First-principles data

Crystal	Symmetry	Theory	Remark	net magnetic moment μ [μB per atom]
Cl6InMg2Na	P21/m	HSE06+D3	-	0.00
bismuth monoxide	R-3m	r2SCAN+rVV10	-	0.00
B20 AlPt	P213	DFT (PBEsol)	-	0.00
GaN3W	Cc	DFT (r2SCAN)	-	0.00
O12P3RbTi2	R-3c	r2SCAN+rVV10	-	0.00
geikielite (magnesium titanate)	R-3	DFT (r2SCAN)	-	0.00
PrOsIrB2	Fdd2	DFT (r2SCAN)	4f moments left out	0.00
K3NaO	Pm-3m	r2SCAN+rVV10	-	0.00
La4O4Se3	Amm2	DFT (r2SCAN)	-	0.00
AgLuS2	I41md	r2SCAN+rVV10	-	0.00
RbSb2Zn2	I4/mmm	DFT (r2SCAN)	-	0.00
BiNaSn2Te4	P2/m	r2SCAN+rVV10	-	0.00
chalcopyrite MgSiN2	I-42d	DFT (r2SCAN)	-	0.00
BeCoRhTi	F-43m	DFT (r2SCAN)	-	0.00
AuScSi	P-6m2	r2SCAN+rVV10	-	0.00
silver tetraiodozincate	Pmn21	DFT (r2SCAN)	-	0.00
olivine-type CaGeMgO4	-	hybrid DFT (HSE06)	-	0.00
ZnSi2O5	Cccm	DFT (r2SCAN)	-	0.00
CaLaRu4Si4	P4/mmm	r2SCAN+rVV10	-	0.00
thallium(I) iodate	R3m	DFT (r2SCAN)	-	0.00
thallium(I) selenide	P31m	r2SCAN+rVV10	-	0.00
Ba2Cl2Pt	P-3m1	r2SCAN+D3	-	0.00
F6LuNa3	R3	r2SCAN+rVV10	-	0.00
BaS2Sn	Pmn21	r2SCAN+rVV10	-	0.00
Br6NaRb	P2/m	DFT (r2SCAN)	-	0.00
GePd2Ra	Pmmn	DFT (r2SCAN)	-	0.00
BeH4Zn	C2221	r2SCAN+rVV10	-	0.00
PtSiTh	I41md	rev-vdW-DF2	-	0.00
Cs2AgCuI4	P-4m2	r2SCAN+rVV10	-	0.00
AlNZr2 MAX phase	-	DFT (PBE)	-	0.00
AlIr2Li	Fm-3m	DFT (r2SCAN)	-	0.00
As3BaCuSi2	P21/m	r2SCAN+rVV10	-	0.00